## orthorhombic Pb₅Zn₂Se₃Te₄ [Imm2]
PBEsol results
lattice parameter a: 4.207 Å
b-axis lattice constant: 6.219 Å
c-axis length: 30.32 Å
crystal density: 8.015 g cm⁻³
nearest-neighbor distance averaged over all atoms: 2.932 Å

## Ag2CdSiSe3Te [Cm], at 1 GPa
HSE06 results
lattice parameter a: 8.453 Å
b-axis lattice constant: 8.286 Å
c-axis length: 7.368 Å
crystal density: 5.600 g cm⁻³
nearest-neighbor distance averaged over all atoms: 2.447 Å
minimum first-shell coordination distance d_min of Te: 2.507 Å